formula	space group	method	remark	result
AgBiSeF2	Cmcm, #63	hybrid DFT (HSE06)	-	calculated smallest direct gap 2.99 eV; calculated Eg^SOC 2.39 eV; calculated Eg^dir (with SOC) 2.74 eV
Rb3CeSc2S6	C2/m, #12	r²SCAN+rVV10	-	calculated smallest direct gap 0.42 eV
AgScSnTe3	P21/m, #11	hybrid DFT (HSE06)	-	calculated smallest direct gap 1.28 eV; calculated Eg^SOC 0.83 eV; calculated Eg^dir (with SOC) 1.15 eV
Na2Ru2O7	C2/m, #12	DFT (r2SCAN)	-	calculated smallest direct gap 0.90 eV
AgCd3Zr3F20	P63/m, #176	hybrid DFT (HSE06)	-	calculated smallest direct gap 2.85 eV
TbHoCl3	C2/m	hybrid DFT (HSE06)	4f levels left out	calculated smallest direct gap 1.37 eV
K3ZnF6	P-1, #2	hybrid DFT (HSE06)	-	calculated smallest direct gap 1.35 eV
TlCuCoCl6	P1, #1	r²SCAN+U+rVV10	-	calculated smallest direct gap 0.63 eV; calculated Eg^SOC 0.61 eV
Rb2Ag(CO3)2	C2/m, #12	hybrid DFT (HSE06)	-	calculated smallest direct gap 1.82 eV
NiAl2Se4	R-3m	r²SCAN+rVV10	-	calculated smallest direct gap 1.30 eV
Fr3Sr2F7	I4/mmm, #139	hybrid DFT (HSE06)	-	calculated smallest direct gap 7.37 eV; calculated Eg^SOC 7.09 eV; calculated Eg^dir (with SOC) 7.14 eV
KW3Cl9	P-31m, #162	hybrid DFT (HSE06)	-	calculated smallest direct gap 1.48 eV
Ag2BeSnSe4	I-42m, #121	hybrid DFT (HSE06)	-	calculated smallest direct gap 0.73 eV; calculated Eg^SOC 0.63 eV; calculated Eg^dir (with SOC) 0.63 eV
thallium bismuth selenide (TlBiSe2)	R-3m, #166	hybrid DFT (HSE06)	-	calculated smallest direct gap 0.50 eV; calculated Eg^SOC 0.12 eV; calculated Eg^dir (with SOC) 0.12 eV
K3Bi3TiS8	R-3m	r²SCAN+rVV10	-	calculated smallest direct gap 1.41 eV; calculated Eg^SOC 1.30 eV
CsUV3O11	P21/c, #14	hybrid DFT (HSE06)	-	calculated smallest direct gap 3.38 eV; calculated Eg^SOC 3.21 eV; calculated Eg^dir (with SOC) 3.21 eV
HoPaSe4	C2/m, #12	hybrid DFT (HSE06)	4f levels left out	calculated smallest direct gap 1.98 eV; calculated Eg^SOC 1.66 eV; calculated Eg^dir (with SOC) 1.80 eV
RbInICl	R3m	hybrid DFT (HSE06)	-	calculated smallest direct gap 3.39 eV; calculated Eg^SOC 3.20 eV; calculated Eg^dir (with SOC) 3.30 eV
CsAs4F13	I-4, #82	GW (G₀W₀@r²SCAN)	-	calculated smallest direct gap 9.39 eV; Z_VBM 0.81; quasiparticle weight at the conduction band minimum 0.85; calculated Eg^SOC 9.18 eV; calculated Eg^dir (with SOC) 9.38 eV
AgMn(PO4)2	C2/m, #12	hybrid DFT (HSE06)	-	calculated smallest direct gap 1.77 eV
Ag2HgGeTe2S2	C2, #5	GW (G₀W₀@r²SCAN)	-	calculated smallest direct gap 0.84 eV; Z_VBM 0.73; quasiparticle weight at the conduction band minimum 0.75; calculated Eg^SOC 0.73 eV; calculated Eg^dir (with SOC) 0.73 eV
TlCuNpSe3	Cmcm, #63	r²SCAN+rVV10	-	calculated smallest direct gap 0.92 eV; calculated Eg^SOC 0.76 eV
Sr3MnTiO7	I4mm, #107	hybrid DFT (HSE06)	-	calculated smallest direct gap 2.00 eV
HgIr2S4	Fd-3m, #227	hybrid DFT (HSE06)	-	calculated smallest direct gap 1.99 eV; calculated Eg^SOC 1.79 eV; calculated Eg^dir (with SOC) 1.92 eV
Cs2P2Se6	Immm, #71	hybrid DFT (HSE06)	-	calculated smallest direct gap 1.83 eV; calculated Eg^SOC 1.81 eV
Y4N2Te3	C2/m, #12	r²SCAN+rVV10	-	calculated smallest direct gap 0.79 eV; calculated Eg^SOC 0.73 eV
C14H20N2O10	P-1, #2	hybrid DFT (HSE06)	-	calculated smallest direct gap 3.75 eV; calculated Eg^SOC 3.73 eV
Rb2PbZnO4	I-4, #82	hybrid DFT (HSE06)	-	calculated smallest direct gap 2.27 eV; calculated Eg^SOC 2.29 eV; calculated Eg^dir (with SOC) 2.29 eV
NaGdOSe	I-4m2, #119	hybrid DFT (HSE06)	-	calculated smallest direct gap 2.89 eV
Ba2Cu2CmNbO8	P4/mmm, #123	hybrid DFT (HSE06)	-	calculated smallest direct gap 1.98 eV
Ca3Mo2Si3O12	Ia-3d	hybrid DFT (HSE06)	-	calculated smallest direct gap 3.44 eV
Rb2HgNiF6	Fm-3m, #225	hybrid DFT (HSE06)	-	calculated smallest direct gap 3.52 eV; calculated Eg^SOC 3.47 eV